With the RPA on a second structure type (on r²SCAN's orbitals), we obtain for antifluorite Rb2O a relative energy ΔE of the rutile-type structure (RPA) of 73 meV atom⁻¹ and a magnitude of the RPA total-energy difference relative to the rutile phase of 73 meV atom⁻¹.

With the RPA on a second structure type (on r²SCAN's orbitals), we obtain for In2Au (Fm-3m, #225) a relative energy ΔE of the rutile-type structure (RPA) of 173 meV atom⁻¹ and a magnitude of the RPA total-energy difference relative to the rutile phase of 173 meV atom⁻¹.